TaRh2 intermetallic (Cmmm, orthorhombic) was studied in rVV10, where its density of states within about 0.2 eV of the Fermi energy equals 0.502 states/eV per atom. the platinum zinc germanide Pt2Zn2Ge (P-3m1, trigonal) was studied in SevenNet-0 (machine-learned potential), where its G_VRH equals 23.22 GPa, its Young's modulus (Voigt–Reuss–Hill average) equals 65.85 GPa, its elastic constant C11 equals 175.3 GPa, its elastic constant C12 equals 130.1 GPa, its elastic constant C13 equals 117.8 GPa and its elastic constant C33 equals 141.7 GPa. HfCuGeSi (P4/nmm) was studied in r²SCAN, where its formation energy per atom equals -0.45 eV atom⁻¹. Within HISS, CaYIr4 (F-43m) (+1% biaxial strain in the (001) plane) is found to have a calculated energy gap of 0.00 eV. As measured, CsPbCl3 (cubic perovskite, Pm-3m) has a density of 4.168 g/cm³ (323 K, X-ray). Within HSE06, CsPbCl3 (R-3c) is found to have a ρ_calc of 4.088 g/cm3, an average nearest-neighbor distance ⟨d_NN⟩ of 3.007 Å, a unit-cell parameter a of 8.073 Å, a c of 19.28 Å and a mean Cl-site bond distance (CN = 2) of 2.873 Å. As2TlO4F (C2/m, monoclinic) was studied in B3PW91, where its calculated direct band gap equals 2.693 eV. As measured, SeO2 (selenolite, P42/mbc) has a density of 4.16 g/cm³ (calculated from X-ray cell). SeO2 (P212121) was studied in r²SCAN, where its ρ_calc equals 4.034 g/cm3, its average nearest-neighbor distance ⟨d_NN⟩ equals 1.676 Å, its unit-cell parameter a equals 4.350 Å, its c equals 8.084 Å and its mean Se-site bond distance (CN = 4) equals 1.987 Å. Within LDA, the lithium copper antimonide Li2CuSb (F-43m, cubic) is found to have a calculated direct band gap of 1.174 eV. Within GGA-PBEsol, La6InAgZn4 intermetallic (I4/mmm, tetragonal) is found to have a density of states within about 0.4 eV of the Fermi energy of 0.945 states/eV per atom, a G_VRH of 22.05 GPa, a Young's modulus (Voigt–Reuss–Hill average) of 58.10 GPa, an elastic constant C11 of 92.63 GPa, an elastic constant C12 of 21.15 GPa and an elastic constant C13 of 45.73 GPa. Sc3GeTe2 (Immm, orthorhombic) (cell parameters taken from Sc3SiTe2) was studied in r²SCAN, where its density of states within about 0.2 eV of the Fermi energy equals 0.398 states/eV per atom. the barium calcium lead telluride Ba2CaPbTe4 (P2/m, monoclinic) was studied in HSE06, where its calculated direct band gap equals 2.577 eV. As measured, LaOBr (PbFCl type, P4/nmm) at ambient pressure has a = 4.14, c = 7.36 Å and a density of 6.11 g/cm³ (X-ray density from lattice constants, X-ray diffraction). lanthanum oxybromide (P4/nmm, tetragonal) (under 1 GPa) was studied in r²SCAN, where its unit-cell parameter a equals 4.144 Å, its c equals 7.442 Å, its ρ_calc equals 6.103 g/cm3, its average nearest-neighbor distance ⟨d_NN⟩ equals 2.692 Å, its smallest first-neighbour distance of oxygen equals 2.393 Å and its maximum first-shell O–neighbour separation r_max equals 2.393 Å. Within r²SCAN, AgAlS2 (Pna21) (at 4 GPa) is found to have a maximum first-shell S–neighbour separation r_max of 2.535 Å and a relative volume variation of -5.079 %. Within SOGGA, the calcium tin antimonide CaSn2Sb (P4/mmm, tetragonal) is found to have a density of states within about 0.2 eV of the Fermi energy of 0.496 states/eV per atom. Within TPSSh, SrRuTeO6 (P312, trigonal) is found to have a calculated energy gap of 1.18 eV. Within MACE-MPA-0+D3(BJ) (machine-learned potential), aluminum sulfide (C2/m, monoclinic) (-1% isotropic strain within the (001) plane) is found to have a mean atomic volume of 21.5 Å^3/atom. Within SCAN+rVV10, the magnesium zinc oxide Mg3ZnO4 (Cmmm, orthorhombic) (-2% isotropic strain within the (001) plane) is found to have a calculated energy gap of 4.37 eV. Heusler MnFe2Ge was studied in PBEsol+SOC, where its density of states within about 0.2 eV of the Fermi energy equals 1.017 states/eV per atom, its maximum site-projected spin moment equals 2.527 Bohr magnetons and its maximum absolute local orbital moment equals 0.019 Bohr magnetons. the potassium zinc phosphide KZnP (P6_3/mmc, hexagonal) (cell parameters taken from RbZnP) was studied in TASK, where its calculated direct band gap equals 2.310 eV. Within PET-MAD-S 1.6 (machine-learned potential), the titanium iridium phosphide TiIrP (P-62m, hexagonal) is found to have a formation energy per atom of -1.10 eV atom⁻¹. Within HSE06, LaScPt2Zn intermetallic (I-4m2, tetragonal) (+3% isotropic strain within the (001) plane) is found to have a mean atomic volume of 21.6 Å^3/atom. Within rVV10, inverse perovskite Ti3InN (+2% (001) biaxial strain, out-of-plane dimension fixed) is found to have a calculated energy gap of 0.00 eV. Na2CdI4 (Cmmm) was studied in GGA-PBEsol, where its orientationally averaged electronic relative permittivity ε_r,∞ equals 3.910 and its n_∞ (orientational average) equals 1.978. Cd2Mg2S3Se (Amm2, orthorhombic) was studied in GGA-PBEsol, where its static dielectric constant κ equals 8.2.